Within r2SCAN meta-GGA, the (10-10) surface of Mg3Zr2S5 [P63/mmc] is found to have a work function φ of 3.67 eV. A (01-11)-oriented surface of Au5Bi2Sb4 [P-3m1] was studied in r²SCAN+D4, where its work function φ equals 4.50 eV. Within r2SCAN meta-GGA, the (211) surface of TiFe4Co4 [I4/mmm] is found to have a work function φ of 4.23 eV. The (110) surface of TaTc24Ge4 [I-43m] was studied in r2SCAN meta-GGA, where its work function φ equals 4.65 eV. Within r²SCAN+rVV10, a (1 0 0)-oriented surface of TiN is found to have a work function φ of 2.81 eV. Experiment gives TiN (Fm-3m) a work function of 4.7 eV. The (001) surface of Co7Zn4Si [Immm] was studied in r2SCAN meta-GGA, where its work function φ equals 4.59 eV. A (2 0 1)-oriented surface of ScTi3N4 [Cmmm] was studied in r2SCAN meta-GGA, where its work function φ equals 2.50 eV. The (001) surface of TlZr2S4 [P21/m] was studied in r2SCAN meta-GGA, where its work function φ equals 3.21 eV. Within r2SCAN meta-GGA, a (0001)-oriented surface of Ti2Os [P-3m1] is found to have a work function φ of 3.53 eV. The (001) surface of KW4N5 [P4/mmm] was studied in r²SCAN+rVV10, where its work function φ equals 1.33 eV. Within DFT (PBEsol), the (101) surface of HfAl2Ge [I4/mmm] is found to have a work function φ of 4.26 eV. Within r2SCAN meta-GGA, the (310) surface of Zr3Ta2Ga3C [Cmcm] is found to have a work function φ of 4.67 eV. A (0 0 1)-oriented surface of TaMo2Te4 [P-1] was studied in r2SCAN meta-GGA, where its work function φ equals 4.88 eV. A (1 1 1)-oriented surface of CsCl-type ScIr was studied in r2SCAN meta-GGA, where its work function φ equals 3.79 eV. Within r2SCAN meta-GGA, a (0 0 1)-oriented surface of MgTa4C5 [I4/m] is found to have a work function φ of 3.82 eV. Within r2SCAN meta-GGA, a (3 1 1)-oriented surface of ScZrOs2 [Fm-3m] is found to have a work function φ of 3.44 eV. Within r2SCAN meta-GGA, the (010) surface of CaMg2Pt [Pnma] is found to have a work function φ of 3.28 eV. A (1 0 3)-oriented surface of MoSi2-type Zr2Pd was studied in r2SCAN meta-GGA, where its work function φ equals 3.88 eV. Within r2SCAN meta-GGA, a (0001)-oriented surface of Mo4C3 [P63/mmc] is found to have a work function φ of 4.72 eV. The (013) surface of VW [Imma] was studied in r2SCAN meta-GGA, where its work function φ equals 3.79 eV. A (1 1 3)-oriented surface of HfPt5Be [P4/mmm] was studied in r2SCAN meta-GGA, where its work function φ equals 5.10 eV. Within r²SCAN+rVV10, a (1 0 1)-oriented surface of Ac2OsN3 [Immm] is found to have a work function φ of 1.97 eV. Within r2SCAN meta-GGA, a (3 1 1)-oriented surface of Hf2GaAl [P4/mmm] is found to have a work function φ of 3.77 eV. The (10-2) surface of PdPtBi2Sb2 [P21] was studied in r2SCAN meta-GGA, where its work function φ equals 4.20 eV. Within r²SCAN+rVV10, a (1 1 -1)-oriented surface of SrNb2Se4 [P21/m] is found to have a work function φ of 4.01 eV. A (2 1 0)-oriented surface of KWO3 [Pm-3m] was studied in r2SCAN meta-GGA, where its work function φ equals 2.79 eV. The (110) surface of LaNiGe2 [Cmcm] (no spin) was studied in r2SCAN meta-GGA, where its work function φ equals 2.95 eV. A (0 0 1)-oriented surface of NaTi2Ta2N5 [C2/m] was studied in DFT (PBEsol), where its work function φ equals 1.70 eV. Within r2SCAN meta-GGA, the (021) surface of Sr5GaO2 [Cmmm] is found to have a work function φ of 2.58 eV. A (10-11)-oriented surface of La3Y2Ge3 [P63/mcm] was studied in r2SCAN meta-GGA, where its work function φ equals 2.81 eV. A (10-10)-oriented surface of Sc3Ni7B2 [P63/mmc] (non-spin-polarized) was studied in r2SCAN meta-GGA, where its work function φ equals 3.99 eV. Within r2SCAN meta-GGA, the (011) surface of Zr3GaN [Cmcm] is found to have a work function φ of 3.60 eV.